Simulation summary

wurtzite ZnO with Sr on 8.33% of the cation sites, stress-free, one quasi-random Zn44Sr4O48 cell / DFT (LDA) (remark: the same calculation in r2SCAN+rVV10 missed its lab check) / high-frequency relative permittivity ε∞ perpendicular to c 4.81 / ε∞ parallel to c 4.87
wurtzite Al0.75Sc0.25N with Y on 16.7% of the cation sites, (0001) film at +3% biaxial strain, one quasi-random Al28Sc12Y8N48 cell / DFT (LDA) (remark: the same calculation in r2SCAN+rVV10 missed its lab check) / high-frequency relative permittivity ε∞ perpendicular to c 5.77 / ε∞ parallel to c 6.13
wz-AlN containing Mg and Zr at overall cation-site fractions of 12.5% and 12.5%, with the dopants arranged in unbroken columns along [0001], relaxed lattice, Al36Mg6Zr6N48 simulation cell / DFT-r2SCAN (remark: the same calculation in r2SCAN+rVV10 missed its lab check) / high-frequency relative permittivity ε∞ perpendicular to c 4.68 / ε∞ parallel to c 4.87
wurtzite AlN co-doped with Mg (4.17% of cation sites) and Ge (4.17% of cation sites), fully relaxed, single Al44Mg2Ge2N48 SQS / DFT-r2SCAN (remark: the same calculation in r2SCAN+rVV10 missed its lab check) / high-frequency relative permittivity ε∞ perpendicular to c 4.23 / ε∞ parallel to c 4.42
wurtzite Al0.67Sc0.33N with In on 8.33% of the cation sites, stress-free, one quasi-random Al28Sc16In4N48 cell / DFT-PBEsol (remark: the same calculation in r2SCAN+rVV10 missed its lab check) / high-frequency relative permittivity ε∞ perpendicular to c 5.59 / ε∞ parallel to c 5.93
wurtzite-type AlN with Sc substituting 50% of the cations in c-axis-oriented columns, relaxed lattice, Al24Sc24N48 simulation cell / DFT (LDA) (remark: the same calculation in r2SCAN+rVV10 missed its lab check) / high-frequency relative permittivity ε∞ perpendicular to c 5.96 / ε∞ parallel to c 6.63
wurtzite ZnO with Mg on 33.3% of the cation sites, (0001) film at -2% biaxial strain, one quasi-random Zn32Mg16O48 cell / DFT-PBEsol (remark: the same calculation in r2SCAN+rVV10 missed its lab check) / high-frequency relative permittivity ε∞ perpendicular to c 4.07 / ε∞ parallel to c 4.21
wurtzite Al0.75Sc0.25N containing 8.33 at.% yttrium relative to total cations, (0001) film, -1% biaxial strain, one Al32Sc12Y4N48 SQS / DFT-PBEsol (remark: the same calculation in r2SCAN+rVV10 missed its lab check) / high-frequency relative permittivity ε∞ perpendicular to c 5.48 / ε∞ parallel to c 5.70
wurtzite AlN with In on 33.3% of the cation sites, (0001) film at -1% biaxial strain, one quasi-random Al32In16N48 cell / DFT (LDA) (remark: the same calculation in r2SCAN+rVV10 missed its lab check) / high-frequency relative permittivity ε∞ perpendicular to c 5.29 / ε∞ parallel to c 5.58
wurtzite AlN co-doped with Sr (4.17% of cation sites) and Zr (4.17% of cation sites), fully relaxed, single Al44Sr2Zr2N48 SQS / DFT (LDA) (remark: the same calculation in r2SCAN+rVV10 missed its lab check) / high-frequency relative permittivity ε∞ perpendicular to c 4.80 / ε∞ parallel to c 5.01
wurtzite Zn0.67Mg0.33O containing 4.17 at.% strontium relative to total cations, fully relaxed, single Zn30Mg16Sr2O48 SQS / DFT-PBEsol (remark: the same calculation in r2SCAN+rVV10 missed its lab check) / high-frequency relative permittivity ε∞ perpendicular to c 4.06 / ε∞ parallel to c 4.15
wurtzite GaN containing 4.17 at.% indium relative to total cations, fully relaxed, single Ga46In2N48 SQS / DFT-r2SCAN (remark: the same calculation in r2SCAN+rVV10 missed its lab check) / high-frequency relative permittivity ε∞ perpendicular to c 5.46 / ε∞ parallel to c 5.62